Calculated properties

Ge4HfSc in Amm2, No. 38, (010) surface plane, 11.4 Å thick layer by DFT-r2SCAN -> avg. NN distance r_NN 2.627 Å, slab thickness d between the centres of the outermost atoms 9.883 Å, closest atom–atom distance 2.436 Å
Au2CuSc3 in P4/mmm, No. 123, (110) surface plane, 9.4 Å thick layer by DFT-r2SCAN -> avg. NN distance r_NN 2.742 Å, slab thickness d between the centres of the outermost atoms 7.284 Å, closest atom–atom distance 2.633 Å
LaZr8 in I4/mmm, No. 139, (001) surface plane, 6.8 Å thick layer by DFT-r2SCAN -> avg. NN distance r_NN 3.093 Å, slab thickness d between the centres of the outermost atoms 5.467 Å, closest atom–atom distance 3.043 Å
TaNi4Ga in C2/m, (100) surface, 8.5 Å film by DFT-r2SCAN -> avg. NN distance r_NN 2.467 Å, slab thickness d between the centres of the outermost atoms 6.669 Å, closest atom–atom distance 2.417 Å
YRh2Ga2 in P4/nmm, (100) surface, 8.4 Å film by DFT-r2SCAN -> avg. NN distance r_NN 2.547 Å, slab thickness d between the centres of the outermost atoms 7.240 Å, closest atom–atom distance 2.407 Å
MgNi2Si2, slab cut parallel to the (100) plane, thickness ≈ 11 Å, indices referred to the ordered cell, In substituted for the outermost Mg by DFT-PBEsol -> avg. NN distance r_NN 2.374 Å, vertical distance between the top and bottom atoms 10.27 Å, distance from a substituted site to the nearest host atom in the film 3.149 Å
CuPd2Pt3 in P-3m1, No. 164, (10-10) surface plane, 4.7 Å thick layer by DFT-r2SCAN -> avg. NN distance r_NN 2.586 Å, slab thickness d between the centres of the outermost atoms 4.353 Å, closest atom–atom distance 2.518 Å
AgMnO4 in P21/c, No. 14, (010) surface plane, 12.5 Å thick layer by DFT-r2SCAN -> avg. NN distance r_NN 1.711 Å, slab thickness d between the centres of the outermost atoms 11.49 Å, closest atom–atom distance 1.590 Å